First-principles data

r2SCAN+rVV10 run on bare AlN(10-10), band of the rock of CH3 bonded to Si (mixed with the rock of CH3 bonded to Al and Si; the 2nd highest in wavenumber of 3 such; 2 modes per cell) at the reacting site after the step SiMe3(NMe2) → SiMe3* + NMe2*, 0.9 nm² cell (remark: the product may have lower forms) finished: intensity-weighted band centre (harmonic) = 829 1/cm, ν̃_harm with H replaced by ²H = 717 1/cm
r2SCAN+rVV10 run on amorphous SiO2 with 4.1 OH per nm², loss peak (mostly the O-H stretch of OH bonded to Si) in the infrared difference spectrum (after less before, reacting groups only, field normal to the surface, 20 cm-1 line width) of the step O-H* + SiMe3(OEt) → O-SiMe3* + EtOH, 1.5 nm² cell (remark: such values missed their lab check in r2SCAN+rVV10; one small patch, and a learned potential made the glass; the product may have lower forms) finished: ω_harm = 3831 1/cm